r2SCAN meta-GGA run on ZrCdZn2 (P4/mmm), (001) facet finished: surface energy = 1.39 J/m2
HSEsol run on In24Al7SbP32 (P-43m) finished: calculated band gap = 0.77 eV
r2SCAN meta-GGA run on Sr2MgWO6 (Fm-3m) finished: bulk modulus = 146 GPa
HSEsol run on Pb7BeSn24Te32 (R3m) finished: formation energy = -0.30 eV/atom
r2SCAN meta-GGA run on Ca3Zn2Ga3 (Cmcm), (010) facet (remark: on (010), next to Ca and Ga) finished: barrier to splitting adsorbed N2 in r2SCAN = 0.96 eV, barrier to splitting gaseous N2 in r2SCAN = 0.76 eV, energy of N2's fragments side by side in r2SCAN = -1.66 eV, transition-state energy for splitting N2 in r2SCAN = 0.76 eV
r2SCAN meta-GGA run on In2AsTe (P4/mmm) finished: formation energy = -0.23 eV/atom
r2SCAN+rVV10 run on Pb3SnTe4 (P4/mmm), Fe interstitial defect (Fe_i) finished: binding energy of one added Fe atom = -1.92 eV, volume that one added Fe atom takes up = 18.7 Å³, change of the cell's net moment with one Fe atom added = 2 μB
r2SCAN+rVV10 run on La3Ni (Pnma) finished: calculated band gap = 0.00 eV